tetragonal AgTlTe [P4/nmm, No. 129]
functional: M06-SX
remark: doubtful: it includes the strain energy of another functional's geometry
total-energy difference E − E_Pnma: 9.09 meV per atom

tetragonal CaH₂ (calcium dihydride) [P4₂/mnm, No. 136]
functional: WC
remark: doubtful: it includes the strain energy of another functional's geometry
total-energy difference E − E_Pnma: 156.9 meV per atom

Ca2SiO4 [C2/c]
functional: WC
remark: doubtful: it includes the strain energy of another functional's geometry
total-energy difference E − E_Pnma: 51.77 meV per atom

cassiterite (tin(IV) oxide)
functional: RPA@r2SCAN
total-energy difference E − E_Pnma: -171.5 meV per atom